- Ca2TiPtO6 in I4/m: SCAN+rVV10 ΔEf -2.7 eV/atom
- orthorhombic Ga2AlN3 in Cmc2_1: BEEF-vdW ΔEf -0.8 eV/atom
- orthorhombic Ge2Sb2O in Cmc2_1: r2SCAN+D3(BJ) ΔEf -0.3 eV/atom
- monoclinic CuAuS4Cl2 in C2: r2SCAN+rVV10 (remark: doubtful: it includes the strain energy of another functional's geometry) ΔEf -0.3 eV/atom
- trigonal TiGe3C4 in P3m1: DFT (r2SCAN) ΔEf 0.2 eV/atom
- orthorhombic ScGaN2 in Amm2: optB88-vdW (remark: doubtful: it includes the strain energy of another functional's geometry) ΔEf -1.2 eV/atom
- triclinic Cs2Nb2TeSSe4 in P1: hybrid DFT (HSE06) ΔEf -1.0 eV/atom
- orthorhombic CuInAl2Ga2O8 in Imm2: BEEF-vdW (remark: doubtful: it includes the strain energy of another functional's geometry) ΔEf -2.0 eV/atom
- trigonal Cu2GeTe3 in P31m: DFT (PBEsol) ΔEf 0.0 eV/atom; vs lab value: Cu2GeTe3 (phase not stated): formation enthalpy -92 kJ/mol (298 K, EMF)
- monoclinic ScAsSe3 in P2_1/m: optB88-vdW (remark: doubtful: it includes the strain energy of another functional's geometry) ΔEf -0.9 eV/atom
- GdTeF in P4/nmm: DFT (r2SCAN) ΔEf -2.8 eV/atom
- orthorhombic TiGe in Cmcm: MACE-MPA-0 (machine-learned potential) ΔEf -0.6 eV/atom
- rhombohedral Y2Pt3Cu in R-3m: DFT-LDA ΔEf -1.0 eV/atom
- trigonal BaRhO6I in P312: r2SCAN+D3(BJ) ΔEf -1.4 eV/atom
- tetragonal HfZrSn in P4/nmm: BEEF-vdW ΔEf -0.3 eV/atom
- triclinic RbScC2S5O in P1: mBEEF (remark: doubtful: it includes the strain energy of another functional's geometry) ΔEf -0.9 eV/atom
- Mo4Al in I4/m: r2SCAN+SOC ΔEf -0.1 eV/atom
- TiAl3-type TaPt3: DFT (PBEsol) ΔEf -0.7 eV/atom
- KInS2 in I-4m2: TPSS ΔEf -0.9 eV/atom
- trigonal RbLiGeF6 in P312: SOGGA11 (remark: doubtful: it includes the strain energy of another functional's geometry) ΔEf -2.6 eV/atom
- monoclinic LiHg2TlTe2Se2 in C2: DFT (PBEsol) ΔEf -0.3 eV/atom
- orthorhombic MgCdCu4O6 in Pmm2: DFT (r2SCAN) ΔEf -1.1 eV/atom
- orthorhombic CsRbLi2Br2Cl2 in Amm2: PET-OMat-S (machine-learned potential) ΔEf -1.9 eV/atom
- tetragonal SrCu2Si2 in I4/mmm: hybrid DFT (HSE06) (remark: doubtful: it includes the strain energy of another functional's geometry) ΔEf -0.3 eV/atom